DFT results

formula & space group & method & result \\
\hline
SrRhBi & P21/m & r2SCAN+rVV10 & V$_{zz}$(Bi) 29.2 ×10²¹ V/m²; asymmetry parameter η of the Bi EFG tensor 0.38; unsigned quadrupole coupling constant (QCC) of Bi 298 MHz; highest zero-field quadrupole resonance frequency of the Bi nuclei 49.1 MHz \\
hexagonal Mg$_2$TiZn$_6$ & P6/mmm & r2SCAN & V$_{zz}$(Mg) -0.60 ×10²¹ V/m²; asymmetry parameter η of the Mg EFG tensor 0.00; unsigned quadrupole coupling constant (QCC) of Mg 2.87 MHz; highest zero-field quadrupole resonance frequency of the Mg nuclei 0.861 MHz; V$_{zz}$(Ti) -2.55 ×10²¹ V/m²; asymmetry parameter η of the Ti EFG tensor 0.00 \\
monoclinic Rb$_2$K$_2$RuO$_4$ & C2/m & r2SCAN & V$_{zz}$(O) -2.09 ×10²¹ V/m²; asymmetry parameter η of the O EFG tensor 0.24; unsigned quadrupole coupling constant (QCC) of O 1.30 MHz; highest zero-field quadrupole resonance frequency of the O nuclei 0.384 MHz \\
orthorhombic CuC$_5$O$_2$N$_2$H$_3$Br & Pmc2$_1$ & r2SCAN+rVV10 & V$_{zz}$(Br) 27.3 ×10²¹ V/m²; asymmetry parameter η of the Br EFG tensor 0.29; unsigned quadrupole coupling constant (QCC) of Br 204 MHz; highest zero-field quadrupole resonance frequency of the Br nuclei 103 MHz \\